DFT results

crystal & case & method & remark & result \\
\hline
GaAs (gallium arsenide) & (As_Ga–Va_Ga) defect complex, charge -1, atom: As with 3 Ga at 2.40 to 2.42 Å, 2.2 Å from the defect & r²SCAN & - & ground-state partial charge on arsenic from Bader analysis -0.52 e; Bader charge difference Δq of As (defective minus pristine crystal) 0.15 e \\
clean Cu(111) surface & As atom (bonded to 3 Cl, and to Cu of the surface) of intact adsorbed AsCl3, coverage 1.14 per nm² & r2SCAN on r2SCAN+rVV10 geometries & at best metastable, as a reacted form is lower & initial-state Bader charge of As (no core hole) 1.11 e; Bader charge on As in the core-hole state, including the charge of the hole 0.73 e; adsorbate's uptake of Bader electrons in response to core ionisation (overstates the charge transfer) 1.11 \\